Calculated properties

Crystal	Case	Functional	Remark	Result
fluorinated monoclinic ZrO2(-111) surface at a F coverage of 18.0 nm⁻²	reaction Zr* + F* + C2H6(g) → Zr(C2H5)* + HF(g) at a top Zr atom (originally bonded to already come out onto the surface, 6.4 Å from its site, and has 6 F), rebuilt surface, 1.33 nm² simulation cell	ωB97M-V//r2SCAN+rVV10	not checked against measurements; includes a rearrangement of the surface; the surface has many rebuilt forms, and lower ones may exist; the surface is metastable, as it has a lower form	ligand-uptake reaction energy 2.26 eV
MoF6 adsorbed on α-cristobalite SiO2(101) with 2.4 × 10¹⁴ OSiMe3 and 2.4 × 10¹⁴ OH per cm²	adsorbed without dissociation, 0.61/nm²	HSE06-D3//r2SCAN+rVV10	not checked against measurements; one of several forms of this termination	E_ads (negative for stable adsorption) -0.37 eV